First-principles data

La2SrO4 (No. 12); r²SCAN+D3(BJ); calculated smallest direct gap: 2.969 eV
Nb2Mo3 (R-3m); LDA (VWN); density of states within about 0.2 eV of the Fermi level: 0.574 states/eV per atom
MgGa2HfO6 (R3); r2SCAN meta-GGA; lattice constant a: 5.135 Å; lattice constant c: 13.78 Å; density: 6.941 g/cm³; mean distance to the nearest neighbour: 1.948 Å; mean distance from Ga to its 6 nearest neighbours: 2.021 Å
Cu4Cs4Te3Se (No. 8); HSE06 hybrid DFT; volume: 42.4 Å³/atom